Calculated properties

| formula | space group | functional | EFG V_zz (Ge) [×10²¹ V/m²] | germanium electric field gradient (EFG) asymmetry parameter | abs(C_Q) for Ge [MHz] | highest Ge NQR frequency [MHz] |
|---|---|---|---|---|---|---|
| Ag2Al2GeS6 | C2/m | r2SCAN meta-GGA | -2.04 | 0.03 | 9.69 | 1.61 |